Computed values

Ti2CrMoAl12 (space group P4/mmm), +0.75% uniaxial strain along [100] by DFT-PBEsol => length of lattice vector c 16.70 Å, mass density 3.913 g cm⁻³, ⟨d$_{NN}$⟩ 2.685 Å, d$_{min}$(Mo–first shell) 2.685 Å, distance from Mo to its farthest first-shell neighbor 2.855 Å, average strain perpendicular to the loading direction -0.216 %
Co2Ni2SiGe3 (space group Pm) by PET-OMat-S (machine-learned potential) => lowest optical phonon frequency at Γ (imaginary shown as negative) 114.9 cm-1
CdCa$_{2}$Ge (space group Fmmm), [001] axis strained uniaxially by +1% by DFT-PBE => V/N 25.9 A^3/atom
GeSiO$_{4}$ (space group C2) by MACE-MPA-0 (machine-learned potential) => E$_{f}$ -2.39 eV atom⁻¹
NbTaGa$_{2}$N$_{4}$ (space group P3m1), ordering with P3m1 symmetry, 10% of pairs unlike by DFT-PBE => V/N 10.3 A^3/atom
Li4CuCoO4 (space group P2/m), +1% biaxial strain in the (001) plane by DFT-PBE => largest single-site spin moment (m$_{max}$) 0.992 μ_B, E$_{strained}$ − E$_{unstrained}$ 1.140 meV/atom, mean in-plane normal stress in the tension-positive convention 2.221 GPa
Al$_{4}$ZnMgO$_{8}$ (space group Cm), (001) biaxial strain, ε = +1.5% by DFT-PBE => V/N 10.2 A^3/atom
rock salt GeS (space group Fm$\bar{3}$m), 10 GPa by DFT-PBEsol => computed E$_{gap}$ 0.00 eV; vs experiment: GeS (Pnma) at ambient pressure: band gap 1.8 eV (300 K)
TiHfCr$_{2}$N$_{4}$ (space group P2/m), [100], [010] shear strain component = +1.2% by TPSS (remark: doubtful) => total magnetic moment per atom 0.51 μB/atom
hexagonal BaCl$_{2}$, [11$\bar{2}$0] axis strained uniaxially by -0.5% by DFT (LDA) => harmonic average of the effective mass of holes over crystal directions 1.073 m_0
AuAlAsCl (space group R3m) by SevenNet-0 (machine-learned potential) => E$_{f}$ -0.42 eV atom⁻¹
GaBP$_{2}$ (space group P$\bar{4}$m2), (001) biaxial strain, ε = -3% by PET-MAD-S 1.6 (machine-learned potential) => V/N 14.9 A^3/atom
Mn$_{4}$Pd$_{3}$Pt$_{2}$Fe$_{3}$ (space group P2/m) by DFT-PBEsol (remark: not the ground state) => V/N 13.5 A^3/atom
Mg5Zn3O8 (space group R3m), -2.25% biaxial strain in the (0001) plane, other dimensions held by rigid-ion Morse (force field) => E$_{strained}$ − E$_{unstrained}$ 13.50 meV/atom, mean in-plane normal stress in the tension-positive convention -10.86 GPa
YScN$_{2}$ (space group I4$_{1}$/amd) by MACE-MPA-0 (machine-learned potential) => shear modulus (VRH average) 129.3 GPa, Young's modulus E in the Hill approximation 315.2 GPa, elastic stiffness constant C$_{11}$ 362.4 GPa, elastic stiffness constant C$_{12}$ 96.85 GPa, elastic stiffness constant C$_{13}$ 98.24 GPa, elastic stiffness constant C$_{33}$ 373.0 GPa
VTiHf$_{3}$N$_{5}$ (space group Imm2), [010] axis strained uniaxially by +1% by DFT-PBE (remark: doubtful) => mean density of states in a window of roughly ±0.2 eV centred on E$_{F}$ 0.561 states/eV per atom, E$_{strained}$ − E$_{unstrained}$ 1.648 meV/atom, uniaxial stress (tension positive) 4.805 GPa
CdMg$_{3}$F$_{8}$ (space group Amm2) by DFT-PBE => computed E$_{gap}$ 4.92 eV
Ni$_{2}$OSBr$_{2}$ (space group Pmm2) by r2SCAN+rVV10 => mean density of states in a window of roughly ±0.2 eV centred on E$_{F}$ 0.320 states/eV per atom, spin polarization ratio near the Fermi energy 89.59 %, largest single-site spin moment (m$_{max}$) 0.977 μ_B
In$_{4}$NAs$_{3}$ (space group R3m), (10$\bar{1}$0) biaxial strain, ε = +2.4% by DFT (LDA) => length of lattice vector c 41.28 Å, mass density 5.881 g cm⁻³, ⟨d$_{NN}$⟩ 2.436 Å, d$_{min}$(N–first shell) 2.153 Å, distance from N to its farthest first-shell neighbor 2.446 Å, strain perpendicular to the (10$\bar{1}$0) plane -2.209 %
SnS$_{2}$ (space group I$\bar{4}$2d) by WC (remark: doubtful: it relaxed to a cell whose proportions differ from the given one's by over 8%) => V/N 27.4 A^3/atom
InGaSb$_{2}$ (space group F$\bar{4}$3m) by PBE+D3(BJ) (remark: doubtful: it includes the strain energy of another functional's geometry) => total-energy difference E − E(ordered P$\bar{4}$m2) 6.482 meV/atom
GeSn$_{2}$N$_{4}$ (space group Pm) by PBE0@PBE => computed minimum vertical band gap 1.946 eV
Zn$_{3}$HgSe$_{2}$Te$_{2}$ (space group P3m1), (0001) biaxial strain, ε = -3% by PBEsol+D3(BJ) => E$_{strained}$ − E$_{unstrained}$ 13.77 meV/atom, mean in-plane normal stress in the tension-positive convention -2.869 GPa
Te$_{4}$Se$_{5}$ (space group P1), (100) biaxial strain, ε = -1.5% by DFT-PBEsol => E$_{strained}$ − E$_{unstrained}$ 2.506 meV/atom, mean in-plane normal stress in the tension-positive convention -0.951 GPa
BiI$_{3}$, two-dimensional crystal by DFT-PBE => a 7.831 Å, ⟨d$_{NN}$⟩ 3.121 Å, separation of the outermost nuclei along the surface normal 3.645 Å
SnCdSiGeO$_{7}$ (space group P1), [010] axis strained uniaxially by -1.2% by DFT (r2SCAN) => E$_{strained}$ − E$_{unstrained}$ 0.779 meV/atom, uniaxial stress (tension positive) -1.615 GPa
Sn$_{2}$STe (space group Cm) by PET-MAD-S 1.6 (machine-learned potential) => V/N 29.3 A^3/atom
Cd$_{3}$SSe$_{2}$ (space group Cm), [001] axis strained uniaxially by -1.5% by vdW-DF-C09 => electron effective mass m* 0.08 m_0
Zr$_{2}$SrBaO$_{6}$ (space group P4/mmm), 3 GPa by DFT-PBE => V/N 14.6 A^3/atom
Hf$_{2}$GeSiO$_{8}$ (space group I$\bar{4}$), (110) biaxial strain, ε = -2.4% by MACE-MPA-0 (machine-learned potential) => E$_{strained}$ − E$_{unstrained}$ 14.07 meV/atom, mean in-plane normal stress in the tension-positive convention -9.264 GPa
BeAu4O6 (space group R-3m) by rSCAN => computed minimum vertical band gap 0.713 eV
cooperite (PtS), [110], [001] shear strain component = +5.4% by HSE06@PBE => computed minimum vertical band gap 1.561 eV; vs experiment: PtS (tetragonal, B17, P42/mmc): band gap 0.64 eV (polycrystal, thermal gap, p-type)